First-principles data

- monoclinic ZrO2, (N_O + Al_Zr) complex, charge +3, spin 1/2, on the O site with 3 Zr at a mean 2.09 Å, about C1 symmetry, nucleus: Al with 4 O at 1.81 to 1.89 Å and 1 N at 1.92 Å, part of the defect, 1.92 Å from the atom with the most spin: PBEsol on HSE06 geometries quadrupole coupling eQVzz/h of ²⁷Al 10.6 MHz, net spin on the atom (in its Voronoi cell) 0.013 electrons
- MoSi2 (#139), free-standing [100] nanowire (d = 2.04 nm), wire stoichiometry Mo26Si52, 78 atoms in the 1D unit cell: RPBE on rescaled r2SCAN geometries (remark: not checked against measurements) excess energy over the bulk crystal (0 K) 0.386 eV/atom, excess energy per nominal surface area (0 K) 2.31 J/m²
- [VO(C2H3O2)(H2O)4]⁺(aq), octahedral, doublet, ligand bound by 1 carboxyl O; ligand, in any protonation state: acetate: B3LYP-D4/C-PCM with 12 explicit outer waters mean bond length from V to the ligand's carboxyl O 2.002 Å, mean bond length from V to oxo 1.592 Å, mean bond length from V to water 2.091 Å, number of hydrogen bonds donated to the outer waters 7, number of hydrogen bonds accepted from the outer waters 3
- breaking of the Si-N bond in a cluster model of SiCN, SiF3-N(CH3)2, on reaction with OH⁻ in the aqueous phase, extra explicit waters: 3, etchant: 1 M, mechanism: associative: ωB97M-V/SMD//B3LYP-D4 (remark: this method missed its lab check; ωB97M-V's Si-N barriers are far below those from measured etch rates) gas-phase electronic part of the Gibbs energy barrier at 25 °C -47.3 kJ/mol, continuum solvation part of the Gibbs energy barrier at 25 °C 27.9 kJ/mol, zero-point part of the Gibbs energy barrier at 25 °C 7.5 kJ/mol, thermal enthalpy part of the Gibbs energy barrier at 25 °C -0.9 kJ/mol, entropic (-TΔS) part of the Gibbs energy barrier at 25 °C 55.3 kJ/mol
- MnP-type NiSi with Mo substituted on Si sites at the (101) twin boundary, replacing Si at the most open boundary site, coverage of one solute atom per 1.01 nm²: DFT-r2SCAN (remark: not checked against measurements) segregation energy from a substitutional site in bulk NiSi (negative if bound) -1.24 eV
- clean (110)-oriented In0.5Ga0.5As surface, O atom (bonded to H and C; donating an H bond to O) of intact adsorbed acetylacetone (enol), surface coverage 0.69 nm⁻²: r2SCAN ΔSCF on r2SCAN+rVV10 geometries (remark: not checked against measurements; the alloy is an ordered stand-in; less sure, as electrons probably drifted into a level that the hole pulls down) core-level O 1s binding-energy shift (relative to O bonded to H and C in gaseous Hacac) -0.15 eV, final-state (screening) part of the O 1s shift (relative to O bonded to H and C in gaseous Hacac) -1.90 eV
- NiAl (#221), pair of substitutional Si on the Al site and off-centre substitutional O on the Ni site, CsCl-type lattice, 108-site supercell, 3.79 Å apart on sites 4.75 Å apart, with 1 host neighbour(s) in common, O next to 4 Al and 1 Ni: DFT-r2SCAN shortest O-Al distance 1.95 Å, displacement of O off the lattice site 1.20 Å
- gas-phase ion-pair formation e⁻ + PtCl2(cod) → PtCl2⁻ + cod⁺ + e⁻, cod: 1,5-cyclooctadiene: B2GP-PLYP-D3(BJ)//ωB97X-D3(BJ) (remark: not checked against measurements) thermochemical threshold energy at 0 K 8.72 eV
- amorphous indium zinc oxide with an atomic In:Zn ratio of 1:3, O atom (bonded to 4 Zn; 3.03 Å from the defect) at an O vacancy holding one H (charge +1; as H on metal; the missing O was bonded to 1 In and 3 Zn; nearest metals Zn at 2.0 Å, Zn at 2.1 Å, In at 2.4 Å, Zn at 2.8 Å and Zn at 3.4 Å): HSE06 on r2SCAN geometries (remark: such values missed their lab check; a learned potential made the glass) quadrupole coupling C_Q of ¹⁷O -1.55 MHz
- wurtzite AlN (P63mc), C on N's site next to Li on Al's site, charge 0, spin 1/2, about Cs symmetry, nucleus: Al with 3 N at 1.87 to 1.89 Å and 1 C at 2.21 Å, 2.21 Å from the atom with the most spin, mean of 2 alike: PBEsol on HSE06 geometries (remark: this charge is never the stable one; the isotropic part lacks core polarization) isotropic ²⁷Al hyperfine coupling a 26.5 MHz, axial ²⁷Al hyperfine coupling b (A∥ = a + 2b) 8.48 MHz
- hydroxyl-covered anatase TiO2(001) with a terminal OH density of 4.7 × 10¹⁴ cm⁻², C atom (in C6H19N2Si, which has no bond to the surface; bonded to 3 H and N; C-N 1.46 Å) of reacted SiMe2(NMe2)2 (turned into C6H19N2Si (with H from the slab, with no bond to the surface)), surface coverage 0.78 nm⁻²: PBEsol ΔSCF on r2SCAN+rVV10 geometries (remark: not checked against measurements; the real surface's full reconstruction is left out; other products may be lower) core-level C 1s binding-energy shift (relative to C bonded to 3 H and N in gaseous SiMe2(NMe2)2) 0.03 eV
- inward H diffusion at Pd(111), 15.1 at./nm² of adsorbed H (9 per simulation cell), weakest-bound atom migrating from the shallower (≤ 2.15 Å) to the deeper (2.15–4.3 Å) subsurface region, most stable site in each, others as surface spectators: BEEF-vdW on rescaled rev-vdW-DF2 geometries (remark: not checked against measurements) overall barrier (without zero-point energy) 0.13 eV
- atomic H adsorbed on Ru(0001) precovered with 1.9 Me-amd per nm², 1.59 nm² cell, Me-amd: N,N'-dimethylacetamidinate: RPBE//rev-vdW-DF2 (remark: the same calculation in rev-vdW-DF2 missed its lab check on clean surfaces; the clean surface's cell may differ in width) change in adsorption energy from the clean surface (positive if weaker) -0.13 eV
- non-crystalline In–Ga–Zn oxide with [In]:[Ga]:[Zn] = 3:2:1, In atom (bonded to 5 O; 3.73 Å from the defect) at an O vacancy holding one H (charge -1; as H on metal; the missing O was bonded to 2 In, 1 Ga and 1 Zn; nearest metals Zn at 1.8 Å, Ga at 2.0 Å, In at 2.2 Å, In at 2.6 Å and In at 3.3 Å): HSE06 on r2SCAN geometries (remark: such values missed their lab check, which had only other elements; a learned potential made the glass; it may ionize in a larger cell; metals trap two of the electrons, and in HSE06 such forms are almost never as stable as charge +1; includes a lasting rearrangement of the glass; the sign means little, as η is near 1) quadrupole coupling C_Q of ¹¹⁵In 254 MHz
- the reactant complex of the gas-phase reaction Zr(N(CH3)2)4 + C6H5OH → Zr(OC6H5)(N(CH3)2)3 + HN(CH3)2, singlet; second reactant: a molecular model of a phenolic hydroxyl; surface modeled: an oxidised carbon mask, or a resist: PW6B95-D3(BJ)//ωB97X-D3(BJ) (remark: not checked against measurements) enthalpy at 298 K relative to the separated reactants -43.4 kJ/mol
- non-crystalline In–Ga–Zn oxide with [In]:[Ga]:[Zn] = 2:1:3, O atom (bonded to 1 Ga and 4 Zn; 3.01 Å from the defect) at an O vacancy (charge 0; the missing O was bonded to 1 In, 1 Ga and 2 Zn; nearest metals Zn at 1.6 Å, Zn at 1.6 Å, In at 2.0 Å, Ga at 2.3 Å and Zn at 3.3 Å): DFT-r2SCAN (remark: not checked against measurements; a learned potential made the glass; with the core hole its sign may differ) initial-state O 1s binding-energy shift (relative to its element's mean in the defect-free film) -0.01 eV, initial-state O 1s binding-energy shift (relative to the same atom without the defect) 0.13 eV